Simulation summary

Q: What does PBE give for ZrTi5N6 (zirconium titanium nitride) (C2/m)?
A: The shortest interatomic distance is 2.065 Å.

Task: estimate the PBEsol result for NaO3Cl (P21/m).
Answer: shortest interatomic distance 1.489 Å

Task: estimate the PBE result for BiSb3Se2Te4 (Cm).
Answer: shortest interatomic distance 2.715 Å

Task: estimate the PBEsol result for MgIn2Sb (magnesium indium antimonide) (Cm).
Answer: shortest interatomic distance 2.925 Å

Q: What does PBEsol give for AlNbO4 (aluminum niobium oxide) (P21)?
A: The shortest interatomic distance is 1.862 Å.

Q: What does r2SCAN give for ZrTiGe2Si2 (C2)?
A: The shortest interatomic distance is 2.623 Å.

Q: What does PBEsol give for CGe3Si6 (Cm)?
A: The shortest interatomic distance is 2.013 Å.

Task: estimate the PBEsol result for Y2GaAlN4 (Cm).
Answer: shortest interatomic distance 1.858 Å

Q: What does r2SCAN give for beta-NOTa (P21/c)?
A: The shortest interatomic distance is 2.012 Å.

Task: estimate the PBE result for Cs2AgCuO2 (cesium silver copper oxide) (C2/m).
Answer: shortest interatomic distance 1.827 Å

Task: estimate the PBEsol result for ordered GeS0.5Te0.5 (Cm).
Answer: shortest interatomic distance 2.500 Å

Task: estimate the PBEsol result for SeTe5Zn6 (C2).
Answer: shortest interatomic distance 2.464 Å

Task: estimate the PBEsol result for the Re-Ni-Ga-Al compound Re2Ni4GaAl (C2/m).
Answer: shortest interatomic distance 2.469 Å